Simulation summary

Q: What does HSE06+D3(BJ) give for ZrTeS4 [P2/m]?
A: The calculated smallest direct gap is 1.433 eV.

Task: estimate the PET-MAD-S 1.6 (machine-learned potential) result for aluminium monotelluride [Fm-3m].
Answer: mean atomic volume 24.5 A^3/atom

Task: estimate the SevenNet-l3i5+D3(BJ) (machine-learned potential) result for H2As2ZrO6 [P-3m1] (on the lattice of H2P2ZrO6) (remark: without LO-TO splitting).
Answer: top zone-centre optical mode 2241 cm^-1

Q: What does TASK give for In2AgAsS2 [I-4m2]?
A: The CBM effective mass is 0.12 m_e.

Task: estimate the LDA result for FeAlSr2O6 [Fm-3m] (remark: not the ground state).
Answer: mean atomic volume 10.3 A^3/atom

Task: estimate the HSE06 result for InAgGeSe4 [I-4] (+1.5% uniaxial strain along [001]) (remark: without LO-TO splitting).
Answer: top zone-centre optical mode 281 cm^-1

Q: What does rVV10 give for Cr2CP2 [R-3m]?
A: The lowest zone-center optical phonon frequency (negative if imaginary) is 128.6 cm^-1.

Q: What does MACE-MPA-0 (machine-learned potential) give for Cu3Ni2Pt [P-6m2]?
A: The lowest zone-center optical phonon frequency (negative if imaginary) is 45.21 cm^-1.